PBE run on Ta2AsP in Imm2, (010) surface, 6.8 Å film finished: surface energy = 2.4 J m-2